First-principles data

hybrid DFT (HSE06) predicts that cesium stannate (space group #36) has a magnetic moment of 0.00 μB per atom. HSE06+D3 gives CdGeN2 (space group I-42d) a volume of 12.7 Å³ per atom. DFT (r2SCAN) predicts that ScCo3B2 (space group #191) (without spin polarization) has a formation energy of -0.45 eV per atom. DFT (r2SCAN) predicts that Zn2AlO2(BO3) (space group Pbam) has a shear modulus of 79 GPa and a Young's modulus of 207 GPa. hybrid DFT (HSE06) gives MgGa2S4 (space group C2/c) a computed band gap of 3.22 eV. DFT (r2SCAN) predicts that Pd9Zn8Si2 (space group P4/mmm) has a shear modulus of 48 GPa and a Young's modulus of 130 GPa. DFT (r2SCAN) predicts that Ni3Pt2(102) surface (space group #2) has a surface energy of 1.83 J/m². DFT (r2SCAN) gives GaTeI (space group #58) a formation energy of -0.51 eV per atom. DFT (r2SCAN) gives Au13Ga2 (space group #157) a magnetic moment of 0.00 μB per atom. DFT (r2SCAN) predicts that Ca2CoTaO6 (space group #14) has a volume of 11.0 Å³ per atom. DFT (r2SCAN) predicts that LaZnSi (space group #187) has a shear modulus of 63 GPa and a Young's modulus of 149 GPa. DFT (r2SCAN) gives Cu4Mg7PtAl4Se16 (space group #81) a largest atomic moment of 0.70 μB, a magnetisation of 0.00 T and a lead of parallel spins over the best other order of -53 meV per magnetic atom.